- (110)-oriented orthorhombic Co1 Ir3 Si2 surface (Pmc21), 3.5 Å film: DFT-PBEsol electron work function 4.91 eV
- Au4C6Se3S3 (P1): SOGGA (remark: doubtful: it includes the strain energy of another functional's geometry) ΔH_mix relative to Au2C3S3 (P-1) and Au2C3Se3 (P-1) 2.022 meV atom⁻¹
- tetragonal Au1 Rh2 Zr2 (P4/mbm), Mo atom occupying a Zr lattice site, 1 in 12: DFT-HSE06 density of states within about 0.4 eV of the Fermi energy 0.490 states/eV per atom
- thortveitite-type scandium digermanate (C2/m), Be atom occupying a Ge lattice site, 1 in 6: DD-r2SCANH calculated largest spacing between adjacent energy levels near the Fermi level 3.750 eV, calculated HOMO-LUMO energy gap ΔEHL 3.052 eV, total magnetization of the cell 2 Bohr magnetons, largest atomic spin magnetic moment 0.521 Bohr magnetons